tetragonal TlS [I4/mcm, tetragonal] by r2SCAN, of the electrons alone, at long wavelengths -> refractive index anisotropy (Δn) 0.311, index of refraction (n) 2.921
ordered Zr0.5Ti1.5As [I4mm, tetragonal] by PBEsol -> heat of formation -0.98 eV atom⁻¹
LaPdSnH2 [P63/mmc, hexagonal] by r2SCAN+rVV10 -> net magnetization 0.00 μ_B/atom
Ca2RhH5 [I4mm, tetragonal] by r2SCAN -> absolute Raman efficiency of the dominant line in the 1800–2800 cm⁻¹ window 14046.5 10⁻⁹ per cm and steradian
Zn2P2Se6 [R-3, rhombohedral] by r2SCAN+rVV10 -> mean atomic volume 22.8 A^3/atom
RbLiTe [P4/nmm] by r2SCAN -> high-frequency dielectric constant ε∞ (r2SCAN) 4.09
Sr2NbO3N [Imm2, orthorhombic] by r2SCAN+rVV10 -> net magnetization 0.00 μ_B/atom
Nb3O2Cl5 [Pnnm, orthorhombic] by r2SCAN+rVV10 -> heat of formation -2.01 eV atom⁻¹